Calculated properties

Calculations on an O atom (bonded to 2 In, 1 Ga and 1 Zn; 3.53 Å from the defect) at interstitial H (charge -1; as H on metal; nearest metals Zn at 1.6 Å, Zn at 1.7 Å, In at 3.2 Å, In at 3.4 Å and Zn at 3.4 Å) in amorphous InGaZnO₄ with a low mass density of 5.53 g cm⁻³ with HSE06 on r²SCAN geometries (remark: such values missed their lab check; a learned potential made the glass; usually not the lowest form at this charge) yield a C_Q(¹⁷O) of 5.43 MHz.